Computed values

HSE06@PBE predicts that a sheet of GaSbSeTe₂ (remark: doubtful) has an electron affinity of 4.8 eV. r²SCAN+D4 predicts that a sheet of InSb₃Se₆ (remark: doubtful) has an electron affinity of 4.6 eV.